{"formula": "orthorhombic Sc3Ge4", "sg": "Cmcm", "case": "v_Sc⁰ center (7-fold site), 42-atom host supercell", "xc": "r²SCAN+rVV10", "density of electronic states g(E) within roughly 0.4 eV on either side of the Fermi level [states/eV per atom]": 0.398}
{"formula": "orthorhombic BeCd2O3", "sg": "Cmc21", "case": "Zn_Cd center, 1-in-16 replacement", "xc": "DD-RSH-CAM", "calculated width of the largest electronic gap close to EF [eV]": 3.368, "calculated electronic gap between occupied and empty levels [eV]": 3.368}
{"formula": "tetragonal Hf2MnRh", "sg": "P4/mmm", "case": "Fe_Mn center, 1-in-8 replacement", "xc": "r²SCAN", "unit cell dimension a [Å]": 3.193, "cell parameter along the c axis [Å]": 6.381, "doped-site bond distance d_avg, averaged over the 8 nearest neighbours [Å]": 2.730, "change in cell volume per atom [%]": -0.009}
{"formula": "SiGeO4", "sg": "I-4", "xc": "r²SCAN", "median ħω of optical transitions [eV]": 12.52, "enthalpy of mixing ΔH_mix from the I-42d end members SiO2 and GeO2 [meV atom⁻¹]": 12.45}
{"formula": "trigonal AuAgCuIn", "sg": "P3m1", "xc": "SevenNet-0 (machine-learned potential)", "bulk modulus B0 [GPa]": 83}
{"formula": "ZnInNO", "sg": "Pca21", "case": "(100) surface, 8.8 Å film", "xc": "HSE", "average nearest-neighbor distance ⟨dNN⟩ [Å]": 1.962, "height difference between the highest and lowest nuclei in the film [Å]": 6.996, "minimum nearest-neighbour distance [Å]": 1.874}
{"formula": "monoclinic K5AuCl4", "sg": "C2/m", "xc": "PET-OMat-S+D3(BJ) (machine-learned potential)", "polycrystalline shear modulus in the Voigt-Reuss-Hill approximation [GPa]": 8.71, "VRH Young's modulus [GPa]": 22.31, "Poisson's ratio (Hill)": 0.281, "aggregate compressional wave velocity VP [km s⁻¹]": 3.203, "isotropic aggregate VS [km s⁻¹]": 1.768, "Debye temperature (elastic) [K]": 185.1}
{"formula": "rhombohedral SrBi2Al2O7", "sg": "R32", "case": "v_Bi⁰ center, 48-atom host supercell", "xc": "DD-r²SCANH", "calculated width of the largest electronic gap close to EF [eV]": 4.109, "calculated electronic gap between occupied and empty levels [eV]": 4.109, "net spin magnetisation per cell [μ_B]": 3, "largest single-site spin moment (m_max) [μ_B]": 0.793}